First-principles data

Sc2Zr2O7 [No. 12], (1 1 0) surface plane, 5.3 Å film by MACE-MPA-0 (machine-learned potential) -> surface energy 0.84 J/m²
HfTiMoNi [No. 216], (1 1 0) surface plane, 4.4 Å film by r2SCAN -> surface energy 2.11 J/m²
HfRhCuZn [No. 216], (1 1 0) surface plane, 6.6 Å film by r2SCAN+SOC (remark: doubtful: it includes the strain energy of another functional's geometry) -> surface energy 1.70 J/m²
ordered Sr0.2Ca0.8S [No. 12], (1 0 0) surface plane, 5.8 Å film by HSE06 -> surface energy 1.32 J/m²
KPbBi [No. 186], (10-10) surface plane, 12.1 Å film by r2SCAN -> surface energy 0.52 J/m²
La2O [No. 123], (1 1 0) surface plane, 12.8 Å film by MACE-MPA-0 (machine-learned potential) -> surface energy 0.76 J/m²
MnFe2Ni [No. 139], (1 0 0) surface plane, 6.9 Å film by PBEsol (remark: doubtful) -> surface energy 3.20 J/m²
Sc6Sn2N [No. 225], (1 1 1) surface plane, 20.5 Å film by MACE-MPA-0 (machine-learned potential) -> surface energy 1.06 J/m²
LaPdGa2Si [Imm2], (100) surface, 4.2 Å film by HSE06 (remark: doubtful: it includes the strain energy of another functional's geometry) -> surface energy 1.26 J/m²
HfTi2SiO8 [Imm2], (100) surface, 9.6 Å film by r2SCAN -> surface energy 0.97 J/m²
BiInSe3 [Pnma], (100) surface, 9.8 Å film by PBEsol -> surface energy 0.32 J/m²
V4Al5 [No. 139], (0 0 1) surface plane, 3.5 Å film by r2SCAN+rVV10 -> surface energy 2.18 J/m²
FeCo4 [No. 87], (1 1 0) surface plane, 8.8 Å film by HSE06 (remark: doubtful: it includes the strain energy of another functional's geometry) -> surface energy 2.52 J/m²
SnO [P212121], (010) surface, 13.6 Å film by MACE-MPA-0 (machine-learned potential) -> surface energy 0.46 J/m²
Rh3Cu4 [No. 139], (1 1 0) surface plane, 9.4 Å film by r2SCAN -> surface energy 2.20 J/m²
Ga4NP2Sb [No. 156], (11-20) surface plane, 3.8 Å film by PBEsol -> surface energy 0.26 J/m²